Computed values

crystal; case; method; remark; ΔE_seg for the preferred segregation site, vs an interstitial site in bulk RuAl (<0 = bound) [eV]
O interstitial solute at the Sigma 3 (111) symmetric tilt grain boundary with [11̄0] tilt axis in CsCl-type RuAl; solute coverage of one atom per 0.62 nm²; DFT (PBEsol); not checked against measurements; -0.88
interstitial N at the coincidence interface of RuAl(110) with Ti-terminated TiN(111); one solute atom per 1.64 nm², matched at 13:21 surface cells, rotated by 11.3°, TiN strained by 1.7% and -1.2%; DFT (PBEsol); "not checked against measurements; an idealized interface, with no sites tried inside the TiN"; -2.33